Simulation summary

crystal, symmetry, system, theory, remark, result
CaPtAs, P-6m2, -, r2SCAN, -, lattice parameter a 4.226 Å; length of lattice vector c 4.148 Å; crystal density 8.026 g/cm3; average nearest-neighbor distance ⟨dNN⟩ 2.694 Å; shortest interatomic distance d_min 2.440 Å
SnGeSi14, Cm, "neutral Si vacancy (site 13 of 14), 48-atom cell, from the pure elements", LDA, doubtful: it includes the strain energy of another functional's geometry, defect formation energy 3.2 eV
TlHBr2(1 0 0), #140, t_film = 3.7 Å, r2SCAN, -, ionization energy 6.7 eV
In3Ga2P5, C2, "(100) surface, 9.0 Å film", PBEsol, -, ionization energy 4.7 eV
CoNi2Al3, #123, "neutral missing nickel atom (v_Ni) (site 1 of 3), cell size N_atoms = 48", PBEsol, -, mean outward NN displacement Δr around the defect -0.061 Å; maximum host-atom displacement 0.067 Å
Pb2TaRuO6, R-3, "(11-20) surface, 11.3 Å film", r2SCAN+rVV10, doubtful: it includes the strain energy of another functional's geometry, surface energy per unit area 1.5 J/m²
AgSnSb(1 1 0), #216, t_film = 9.5 Å, SevenNet-0 (machine-learned potential), -, surface energy per unit area 0.2 J/m²
GaAl3N3Sb, #156, "atomically thin sheet, 1-layer", rVV10, -, formation energy -0.9 eV per atom